Calculated properties

[HSE06 hybrid DFT] orthorhombic CsTmZnTe3(011) surface (Cmcm), top layer Zn, then Te, from the bulk band edges (remark: 4f levels left out): electron affinity = 2.99 eV
[r²SCAN+rVV10] orthorhombic PbSn3Te4(201) surface (Cmmm), top layer PbSn3Te4, then PbSn3Te4, from the bulk band edges: electron affinity = 3.76 eV